With r2SCAN-D4//ωB97X-D3(BJ), we obtain for the gas-phase dissociative electron attachment e⁻ + BH2Ph → BHPh⁻ + H (remark: not checked against measurements) a thermochemical threshold Eth(0 K) of 3.42 eV.